{"formula": "Si4Ge2CSn", "sg": "Pm, No. 6", "xc": "GFN1-xTB (tight binding)", "remark": "doubtful: the cell and its end members may not have kept one structure", "ΔH_mix relative to Si4Ge3Sn (Pm) and Si4C3Sn (Pm) [meV atom⁻¹]": 71.64}